Simulation summary

| crystal | space group | case | functional | remark | result |
|---|---|---|---|---|---|
| NaScS<sub>2</sub> | R-3m | (11-20) slab, 3.7 Å film | HSE | - | E<sub>vac</sub> − E<sub>CBM</sub> 2.6 eV |
| Ca<sub>3</sub>Pd<sub>9</sub>B<sub>2</sub>Sn | P-3m1 | substitutional Na on the Ca site (12-fold site), 1 in 6 | r²SCAN | - | substitution energy E<sub>sub</sub> 1.6 eV |
| PtCu6 | I4/mmm | neutral Cu vacancy (site 3 of 3), 35-atom cell | r²SCAN | - | average outward displacement of the defect's nearest neighbors -0.056 Å; maximum atomic displacement in the host lattice 0.121 Å |
| CsTlK<sub>2</sub>S<sub>2</sub> | Pmn2<sub>1</sub> | - | HSE | - | orientationally averaged effective hole mass (harmonic average) 1.147 m_e; 50th-percentile optical transition energy 5.512 eV |
| Sb<sub>2</sub>AsS<sub>2</sub> | C2/m | substitutional Al on the S site (3-fold site), 5% Al | BEEF-vdW | - | D(E) averaged from about 0.4 eV below to about 0.4 eV above E<sub>F</sub> 0.143 states/eV per atom |
| MgPtPd2 | P4/mmm | Cu substituting for Pd, 1 in 16 | mBEEF | doubtful: it includes the strain energy of another functional's geometry | substitution energy E<sub>sub</sub> 0.1 eV |
| Zn<sub>6</sub>S<sub>5</sub>Se | C2 | - | HSE | - | lattice parameter a 12.23 Å; lattice parameter b 5.470 Å; unit-cell edge length c 7.736 Å |
| Zr<sub>3</sub>PdNi<sub>3</sub>P<sub>4</sub> | Pm | - | PBEsol+DMFT | - | maximum PM-phase persistent d-shell moment 0.021 Bohr magnetons; largest instantaneous d-electron local moment 1.000 Bohr magnetons; quasiparticle mass enhancement 1.101 |